First-principles data

Q: What does BLYP give for the point defect Rh_La⁰ (9-fold site) in La₈RhGe₅ (I-4) (supercell size: 28 atoms, reference: pure elements) (remark: doubtful: it includes the strain energy of another functional's geometry)?
A: The E_form is 1.02 eV.

Task: estimate the DFT (PBEsol) result for the point defect V_Si⁰ (site 2 of 2) in MgZnSiO₄ (Cm) (supercell size: 28 atoms, reference: pure elements).
Answer: E_form 12.50 eV

Task: estimate the BEEF-vdW result for the point defect Pt_Sn⁰ in CoPt₉Sn₂ (P4/mmm) (supercell size: 24 atoms, reference: pure elements) (remark: not the ground state; doubtful: it includes the strain energy of another functional's geometry).
Answer: E_form 1.31 eV

Task: estimate the r2SCAN meta-GGA result for the point defect Ga_As⁰ (site 1 of 4) in Ga₆AlAs₇ (C2) (supercell size: 56 atoms, reference: pure elements) (remark: doubtful).
Answer: E_form 2.64 eV

Task: estimate the r2SCAN+SOC result for a neutral He interstitial in ScHf3Ir12 (P4/mmm) (32-atom cell, from the pure elements) (remark: doubtful: it includes the strain energy of another functional's geometry).
Answer: E_form 4.40 eV

Q: What does PBEsol+D3 give for the point defect Ga_Sb⁰ (site 3 of 4) in InGa₆P₃Sb₄ (Cm) (supercell size: 42 atoms, reference: pure elements) (remark: doubtful: it includes the strain energy of another functional's geometry)?
A: The E_form is 1.01 eV.

Q: What does r2SCAN+D4+SOC give for the point defect V_Ag⁰ in Ag₂Cu₇ (P-31m) (27-site supercell, μ_Ag at the Ag-rich limit) (remark: doubtful: it includes the strain energy of another functional's geometry)?
A: The E_form is 0.56 eV.

Q: What does vdW-DF-cx give for the point defect Inᵢ⁰ in LaAgIn₅ (P4/mmm) (supercell size: 28 atoms, reference: pure elements) (remark: doubtful: it includes the strain energy of another functional's geometry)?
A: The E_form is 0.37 eV.

Q: What does HSE06+D3(BJ) give for the point defect V_Hf⁰ (site 1 of 2) in ordered HfSnS₃.₅Se₀.₅ (P3m1) (supercell size: 36 atoms, reference: pure elements) (remark: doubtful: it includes the strain energy of another functional's geometry)?
A: The E_form is 7.80 eV.

Task: estimate the DFT (PBEsol) result for the point defect V_Pd⁰ in Pt₅Pd₃ (R-3m) (32-site supercell, μ_Pd at the Pd-rich limit).
Answer: E_form 1.07 eV

Task: estimate the HSE06 hybrid DFT result for the point defect Sr_Sb⁰ in Sr₂InSbO₆ (P2₁/c) (supercell size: 40 atoms, reference: pure elements) (remark: doubtful: it includes the strain energy of another functional's geometry).
Answer: E_form 6.86 eV

Q: What does DFT (PBEsol) give for a neutral Zr interstitial in Zr3PdNiCuAl3 (P-6) (27-atom cell, from the pure elements)?
A: The E_form is 4.75 eV.

Q: What does WC give for the point defect V_H⁰ in Na₂HOBr (P2₁/m) (supercell size: 30 atoms, reference: pure elements) (remark: doubtful: it includes the strain energy of another functional's geometry)?
A: The E_form is 3.10 eV.

Q: What does r2SCAN meta-GGA give for the point defect Heᵢ⁰ in LaHfGe₃ (P6₃/mmc) (supercell size: 30 atoms, reference: pure elements)?
A: The E_form is 2.37 eV.

Q: What does DFT (PBEsol) give for a neutral Co vacancy in ZrCo2Zn (P4/mmm) (32-atom cell, from the pure elements)?
A: The E_form is 1.42 eV.

Q: What does DFT (PBEsol) give for the point defect V_S⁰ in LiTlSSe (I2₁2₁2₁) (supercell size: 32 atoms, reference: pure elements)?
A: The E_form is 1.32 eV.

Task: estimate the r2SCAN+D3(BJ) result for the point defect Snᵢ⁰ in Zr₃SnTe₈ (P6₃mc) (supercell size: 24 atoms, reference: pure elements).
Answer: E_form -0.82 eV

Task: estimate the HSE06 hybrid DFT result for the point defect Zn_Ru⁰ (next to 6 Ru, 6 Ti and 2 Zn) in Ti₅Ru₆Zn (Immm) (supercell size: 24 atoms, reference: pure elements) (remark: doubtful: it includes the strain energy of another functional's geometry).
Answer: E_form 1.13 eV

Task: estimate the HSE06 hybrid DFT result for the point defect V_La⁰ in LaRuGe₃ (I4mm) (supercell size: 25 atoms, reference: pure elements) (remark: doubtful: it includes the strain energy of another functional's geometry).
Answer: E_form 5.48 eV

Q: What does r2SCAN meta-GGA give for the point defect In_Ru⁰ in Y₆RuIn₂ (P-62m) (supercell size: 54 atoms, reference: pure elements)?
A: The E_form is 0.04 eV.

Q: What does DFT (PBEsol) give for the point defect Sᵢ⁰ in La₅Pb₃S (P6₃/mcm) (supercell size: 36 atoms, reference: pure elements) (remark: doubtful: a reported test of magnetic order or of stability may not show what is said of it)?
A: The E_form is -2.03 eV.

Q: What does HSE06 hybrid DFT give for the point defect S_Se⁰ in SrGa₂S₂Se₂ (Cccm) (supercell size: 42 atoms, reference: pure elements)?
A: The E_form is -0.18 eV.

Task: estimate the r2SCAN meta-GGA result for a neutral Co vacancy (site 2 of 2) in SrCo4O8 (R-3m) (26-atom cell, from the pure elements).
Answer: E_form 5.59 eV

Task: estimate the GAM result for the point defect V_Pt⁰ (next to 4 Al, 4 Pd and 4 Ti) in Ti₂MnPt₂PdAl₂ (P-4m2) (supercell size: 32 atoms, reference: pure elements) (remark: doubtful: it includes the strain energy of another functional's geometry).
Answer: E_form 3.16 eV

Task: estimate the PET-MAD-S 1.6 (machine-learned potential) result for the point defect V_Sb⁰ (site 3 of 4) in Ga₅AlAs₂Sb₄ (Pm) (supercell size: 24 atoms, reference: pure elements).
Answer: E_form 3.27 eV

Task: estimate the DFT (PBEsol) result for a neutral Br vacancy (site 2 of 2) in Sc7NiBr12 (R-3) (40-atom cell, from the pure elements).
Answer: E_form 3.82 eV

Task: estimate the HSE06 hybrid DFT result for the point defect V_Mo⁰ in Zr₂MoN₃ (C2/m) (supercell size: 36 atoms, reference: pure elements) (remark: doubtful: it includes the strain energy of another functional's geometry).
Answer: E_form 1.37 eV

Task: estimate the DFT (PBEsol) result for the point defect V_Zn⁰ in La₂Pd₅Zn₂ (P4/mmm) (supercell size: 36 atoms, reference: pure elements) (remark: doubtful).
Answer: E_form 1.25 eV

Q: What does HSE06 hybrid DFT give for the point defect V_Y⁰ (8-fold site) in Y₅Sb₃ (P6₃/mcm) (32-site supercell, μ_Sb at the Sb-rich limit) (remark: doubtful: it includes the strain energy of another functional's geometry)?
A: The E_form is -0.87 eV.

Task: estimate the r2SCAN+SOC result for a neutral Si-on-Ge antisite (site 5 of 7) in Ge7SiC4 (P3m1) (36-atom cell, from the pure elements) (remark: doubtful: it includes the strain energy of another functional's geometry).
Answer: E_form -0.52 eV

Task: estimate the r2SCAN meta-GGA result for the point defect Ag_V⁰ in VAgAl₂ (P4/mmm) (supercell size: 32 atoms, reference: pure elements).
Answer: E_form 1.15 eV

Q: What does vdW-DF-C09 give for the point defect V_Al⁰ (site 1 of 3) in ordered In₀.₁₂₅Ga₀.₃₇₅Al₀.₅As (C2) (supercell size: 32 atoms, reference: pure elements) (remark: doubtful: it includes the strain energy of another functional's geometry)?
A: The E_form is 3.45 eV.